DFT results

With transition-state theory with Eckart tunneling on PW6B95-D3(BJ)//ωB97X-D3(BJ), we obtain for the homogeneous gas-phase protolytic reaction between TaBr$_5$ and H$_2$O$_2$ producing Ta(OOH)Br$_4$ and HBr (remark: the same calculation in ωB97M-V missed its lab check on rates) a log₁₀[k$_∞$(100 °C)/(cm³ molec⁻¹ s⁻¹)] of -16.7, a log₁₀[k$_∞$(200 °C)/(cm³ molec⁻¹ s⁻¹)] of -16.2, a log₁₀[k$_∞$(300 °C)/(cm³ molec⁻¹ s⁻¹)] of -15.8 and a log₁₀[k$_∞$(400 °C)/(cm³ molec⁻¹ s⁻¹)] of -15.5.